Computed values

HSE06@PBE run on dolomite-type SrB2SnO6, +2% biaxial strain in the (0001) plane finished: theoretical lowest direct bandgap = 5.685 eV
rev-vdW-DF2 run on InB7N8 (No. 38), at 1 GPa finished: a = 2.593 Å, b lattice parameter = 12.51 Å, unit-cell edge length c = 9.366 Å, ρ_calc = 3.306 g/cm³, mean nearest-neighbor separation = 1.481 Å, shortest bond length from N to its first coordination sphere = 1.347 Å
HSE06@PBE run on K4Ag2AsBi (No. 38), +1.5% biaxial strain in the (001) plane finished: theoretical lowest direct bandgap = 1.757 eV
PBE run on PbGe2Te3 (No. 164) finished: theoretical lowest direct bandgap = 0.549 eV
PBEsol run on LiInSn2O6 (Pmm2) finished: maximum first-shell O–neighbour separation r_max = 2.286 Å
r2SCAN+SOC run on NiAs-type magnesium telluride (No. 194), at 3 GPa finished: ΔH relative to the wurtzite (B4) phase = -72.80 meV/atom
PBEsol run on Pt2CuAl (No. 119) finished: ρλ figure of merit for c-axis transport = 6.599 10⁻¹⁶ Ω m², Poisson's ratio (Voigt–Reuss–Hill average) = 0.401, longitudinal acoustic velocity (polycrystalline average) = 4.367 km s⁻¹, shear sound speed (polycrystalline) = 1.773 km s⁻¹, Debye temperature from elastic constants = 248.8 K
PBE run on Fe3Pt2Ni3 (No. 47), +1.5% shear strain between [100] and [010] finished: electronic DOS in a window of about ±0.2 eV centered on the Fermi energy = 0.699 states/eV per atom, DOS spin polarization near EF = -49.43 %, highest spin moment of any atom = 2.938 μ_B, strain energy per atom = 1.122 meV/atom, shearing stress (τ) = 1.893 GPa
PBE+U run on Gd3AlS4Se2 (No. 36) finished: highest spin moment of any atom = 6.860 μ_B
LDA run on cadmium tin phosphide chalcopyrite finished: G_VRH = 33.36 GPa, VRH Young's modulus = 86.03 GPa, elastic modulus C11 = 97.63 GPa, elastic modulus C12 = 53.31 GPa, elastic modulus C13 = 53.85 GPa
PBE+D3(BJ) run on GaAlS3 (Cm) (remark: doubtful) finished: orientationally averaged effective hole mass (harmonic average) = 1.092 m_0
LDA run on Ir5Co3Al8 (Amm2), +1% biaxial strain in the (100) plane finished: maximum first-shell Co–neighbour separation r_max = 2.976 Å, strain along the (100) plane normal = -0.883 %
PBE run on Mn4GaAlB4 (No. 12) finished: magnetization M = 0.17 μB per atom
PBEsol run on rock-salt tantalum carbide (No. 225), at 3 GPa (remark: doubtful) finished: G_VRH = 235.7 GPa, Poisson's ratio (Voigt–Reuss–Hill average) = 0.231, longitudinal acoustic velocity (polycrystalline average) = 6.758 km s⁻¹, shear sound speed (polycrystalline) = 3.999 km s⁻¹, Debye temperature from elastic constants = 595.3 K; vs measured: TaC (B1, Fm-3m) at ambient pressure: shear modulus = 220 GPa (300 K); TaC (NaCl type, Fm-3m) at ambient pressure: Debye temperature = 572 K (from elastic constants); TaC (face centered cubic, Fm-3m) at ambient pressure: Poisson's ratio = 0.24
PBEsol run on PtSbSe3 (C2/m), on the lattice of PtSbTe3 finished: theoretical VBM–CBM gap = 0.00 eV
PBE run on PdNiGeSi (Pm) finished: cell volume per atom = 14.5 Å³ per atom
rSCAN run on SrCuTiO4 (No. 107) (remark: doubtful) finished: electronic DOS in a window of about ±0.2 eV centered on the Fermi energy = 0.089 states/eV per atom
MACE-MPA-0 (machine-learned potential) run on Sc2RuBiO6 (R3), +1.5% biaxial strain in the (0001) plane finished: cell volume per atom = 13.0 Å³ per atom
PBE run on NaTcO4 (sodium pertechnetate) (No. 88), at 3 GPa finished: CBM effective mass = 2.58 m_0
r2SCAN run on ScB2N3 (C2/m) (remark: doubtful: the gap is so narrow that the bands may be crossed or inverted) finished: theoretical lowest direct bandgap = 0.123 eV
r2SCAN+rVV10 run on monoclinic InSe (C2/m), at 1.5 GPa finished: theoretical VBM–CBM gap = 0.90 eV; vs measured: InSe (rhombohedral, R3m) at ambient pressure: band gap = 1.32 eV (indirect)
r2SCAN run on SrGaGeH (No. 156), -1% biaxial strain in the (10-10) plane finished: cell volume per atom = 19.0 Å³ per atom
GW (G0W0 from PBE) run on SrAl2ZrO6 (I-42m), at 10 GPa finished: theoretical lowest direct bandgap = 4.510 eV
HSE06@PBE run on Mo3S4Se2, 2D slab, -1% biaxial strain in its plane finished: theoretical VBM–CBM gap = 2.32 eV